Computed values

At the DD-r2SCAN + one-dimensional multiphonon theory with HSE06 coupling level, the Mo_Ti defect in rutile TiO2 (μ_tot(q = +2) = 0 μB, μ_tot(q = +1) = 1 μB) (remark: depends on the cell's size; from an extrapolated curve; other routes probably dominate; such values missed their lab check badly, and real capture can be far faster) shows a direct multiphonon capture cross-section at 300 K (electron capture at charge +2) of 8.6e-16 cm².
At the HISS + one-dimensional multiphonon theory with HSE06 coupling level, the Al_Ti defect in tetragonal SrTiO3 in I4/mcm, tetragonal (μ_tot(q = 0) = 1 μB, μ_tot(q = -1) = 0 μB) (remark: one charge is never the lowest (negative U); depends on the cell's size; may include a distortion of the host itself; such values missed their lab check badly, and real capture can be far faster) shows a direct multiphonon capture cross-section at 300 K (electron capture at charge 0) of 8.2e-23 cm².
At the HSE06 + one-dimensional multiphonon theory level, the Ti_Ga defect in CuAu-I ordered In0.5Ga0.5As (μ_tot(q = +1) = 0 μB, μ_tot(q = 0) = 1 μB) (remark: other routes probably dominate; such values missed their lab check badly, and real capture can be far faster) shows a direct multiphonon capture cross-section at 300 K (electron capture at charge +1) of 1e-17 cm², a direct multiphonon capture cross-section at 150 K (electron capture at charge +1) of 2.7e-18 cm², a direct multiphonon capture cross-section at 450 K (electron capture at charge +1) of 2.1e-17 cm², a direct multiphonon capture coefficient at 300 K (electron capture at charge +1) of 6.1e-10 cm³/s, an activation energy of the capture cross-section near 300 K (electron capture at charge +1) of 0.05 eV and a direct multiphonon capture cross-section at 300 K (hole capture at charge 0) of 6.3e-19 cm².
At the HSE06 + one-dimensional multiphonon theory level, B_Si–Si_i in diamond cubic Si (μ_tot(q = 0) = 1 μB, μ_tot(q = -1) = 0 μB) (remark: one charge is never the lowest (negative U); from an extrapolated curve; such values missed their lab check badly, and real capture can be far faster) shows a direct multiphonon capture cross-section at 300 K (electron capture at charge 0) of 1.7e-14 cm², a direct multiphonon capture cross-section at 150 K (electron capture at charge 0) of 2.1e-14 cm², a direct multiphonon capture cross-section at 450 K (electron capture at charge 0) of 1.4e-14 cm², a direct multiphonon capture coefficient at 300 K (electron capture at charge 0) of 3.5e-07 cm³/s and an activation energy of the capture cross-section near 300 K (electron capture at charge 0) of -0.01 eV.
At the DD-r2SCAN + one-dimensional multiphonon theory with HSE06 coupling level, Ge_Ga–Li_Ga in wurtzite GaN (μ_tot(q = 0) = 1 μB, μ_tot(q = -1) = 0 μB) (remark: the carrier changes its orbital on the way; from an extrapolated curve; such values missed their lab check badly, and real capture can be far faster) shows a direct multiphonon capture cross-section at 300 K (hole capture at charge -1) of 9.6e-15 cm².
According to r2SCAN + one-dimensional multiphonon theory with HSE06 coupling, C_O–V_O in monoclinic HfO2 (first O site 4-coordinate by Hf, mean 2.20 Å, second O site 3-coordinate by Hf, mean 2.08 Å, spin-only moments 1 μB (charge +1) and 0 μB (charge 0)) (remark: one charge is never the lowest (negative U); other routes probably dominate; such values missed their lab check badly, and real capture can be far faster) has a direct multiphonon capture cross-section at 300 K (electron capture at charge +1) of 7.1e-24 cm².
According to HISS + one-dimensional multiphonon theory with HSE06 coupling, the Zn_Ga defect in beta-Ga2O3 (Ga site type: 4 × O at mean 1.84 Å, spin polarization 1 μB at q = 0 and 0 μB at q = -1, metastable minimum used for q = -1) (remark: the host also self-traps holes; from an extrapolated curve; near or past the s-wave limit, so it only shows fast capture; such values missed their lab check badly, and real capture can be far faster) has a direct multiphonon capture cross-section at 300 K (hole capture at charge -1) of 8.6e-14 cm².
According to DD-r2SCAN + one-dimensional multiphonon theory with HSE06 coupling, Si_As–V_Ga in zinc-blende GaAs in F-43m, cubic (μ_tot(q = 0) = 0 μB, μ_tot(q = -1) = 1 μB) (remark: it has rearranged away from the named sites; the same atoms are lower as another defect; one charge is never the lowest (negative U); one vibration describes it poorly; such values missed their lab check badly, and real capture can be far faster) has a direct multiphonon capture cross-section at 300 K (electron capture at charge 0) of 2e-17 cm².